Simulation summary

Si(111), with one CH3 on each top Si atom, surface Si atom (bonded to C and 2 Si, and to O of the adsorbate; 1.8 Å below the adsorbate-free surface's top heavy atom; one of 2 alike) beside reacted RuO4 (split into HORu (with H from the slab, on C) and 3 × O (on Si)), coverage 0.87 per nm²; r2SCAN+rVV10 (remark: other products may be lower); bond length Si-C 1.87 Å; shortest bond length Si-Si 2.30 Å; longest bond length Si-Si 2.33 Å; bond length Si-O (to the adsorbate) 1.66 Å